1. AgMo2KC2 (space group P-6m2), uniaxial strain ∥ [0001]: -1.5%: RPBE N(E) within ~0.2 eV of EF 0.633 states/eV per atom, strain energy 1.761 meV/atom, longitudinal stress in uniaxial tension (+) or compression (−) -2.400 GPa
2. Sn2Co (space group I4/mcm), +3% isotropic strain within the (001) plane: r2SCAN N(E) within ~0.2 eV of EF 0.444 states/eV per atom, strain energy 23.13 meV/atom, mean in-plane stress σ∥ (positive = tensile) 6.564 GPa
3. Sc2AlLaO6 (space group P4/mmm): LAK (remark: doubtful) N(E) within ~0.2 eV of EF 0.148 states/eV per atom
4. Ga2B3N4P (space group R3m): r²SCAN+rVV10 N(E) within ~0.2 eV of EF 0.139 states/eV per atom
5. cubic Laves phase Mo2Zr: r²SCAN+rVV10 N(E) within ~0.2 eV of EF 0.512 states/eV per atom
6. PbSn2Si (space group P21/m), constrained to the Sn2GeSi lattice: r²SCAN+rVV10 N(E) within ~0.2 eV of EF 0.348 states/eV per atom
7. NaCl-type YSe, +1.2% isotropic strain within the (001) plane: WC N(E) within ~0.2 eV of EF 0.528 states/eV per atom, average electron speed at the Fermi level 7.936 10⁵ m/s
8. B20 MnSi, uniaxial strain ∥ [111]: +1.6%: PBEsol N(E) within ~0.2 eV of EF 0.671 states/eV per atom, spin polarization near EF -41.03 %, largest atomic spin magnetic moment 1.016 μ_B, strain energy 3.074 meV/atom, longitudinal stress in uniaxial tension (+) or compression (−) 5.834 GPa [expt.: unstrained MnSi (B20, P213): ordered moment = 0.4 μB (for Mn, approximate, helical ordered state)]
9. rock-salt ZrN (space group Fm-3m): PBE N(E) within ~0.2 eV of EF 0.330 states/eV per atom, average electron speed at the Fermi level 10.23 10⁵ m/s
10. AlSn (space group P63/mmc), on the lattice of GaSn: LDA N(E) within ~0.2 eV of EF 0.455 states/eV per atom, average electron speed at the Fermi level 10.59 10⁵ m/s
11. ordered ZrS0.5Se1.5 (space group P3m1): r2SCAN (remark: doubtful) N(E) within ~0.2 eV of EF 0.110 states/eV per atom
12. Au (space group Fm-3m), at 8 GPa: PBEsol N(E) within ~0.2 eV of EF 0.275 states/eV per atom, average electron speed at the Fermi level 13.59 10⁵ m/s, unscreened plasma energy averaged over polarisation directions 9.128 eV, ρ0λ averaged over transport directions 8.133 10⁻¹⁶ Ω m² [expt.: Au (Fm-3m) at ambient pressure: plasma energy = 8.7 eV]
13. ZnGeO3 (space group R3m), constrained to the ZnSiO3 lattice: rev-vdW-DF2 N(E) within ~0.2 eV of EF 0.152 states/eV per atom
14. B2 AgMg: LAK N(E) within ~0.2 eV of EF 0.273 states/eV per atom, average electron speed at the Fermi level 13.55 10⁵ m/s
15. NiPtFeMn (space group P4mm), -0.8% isotropic strain within the (110) plane: PBEsol N(E) within ~0.2 eV of EF 0.779 states/eV per atom, average electron speed at the Fermi level 3.422 10⁵ m/s, spin polarization near EF -37.29 %, largest atomic spin magnetic moment 3.401 μ_B, strain energy 1.457 meV/atom, mean in-plane stress σ∥ (positive = tensile) -2.240 GPa
16. ordered Hf0.5Ti0.5N (space group P-6m2), -3% biaxial strain in (11-20), no Poisson relaxation: LDA N(E) within ~0.2 eV of EF 0.227 states/eV per atom